Compound & Case & Functional & Remark & Result \\
\hline
α-cristobalite SiO2(101) slab with single (Q3) silanols at a coverage of 4.9 nm⁻² & C atom (in C4H11HfO2; bonded to 3 H and C; one of 2 alike) of the adsorbed product of the step O-Hf(OEt)3* → O-HfH(OEt)2* + MeCH=O (earlier: Hf(OEt)4 monomer binds at O-H and loses OEt as EtOH), 0.61 nm⁻² coverage & HSE06 ΔSCF on r²SCAN+rVV10 geometries & its lab check passed, but had no case like this; the product may have lower forms & binding energy Eb of the carbon 1s level with respect to the vacuum level of the surface without adsorbates (calibrated to one measured line) 290.32 eV \\
an As vacancy near the interface of pseudomorphic In0.5Ga0.5As on InP(001) & 6.6 Å into the In0.5Ga0.5As from interface 1, at a site bonded to 2 Ga + 2 In & DFT-HSE06 & one site in one model; not converged with the cell's size; this method missed its lab check & Hubbard U of the defect level, U_eff, with q = 0 as the middle charge state -0.10 eV; Hubbard U of the defect level, U_eff, with q = -1 as the middle charge state 0.48 eV \\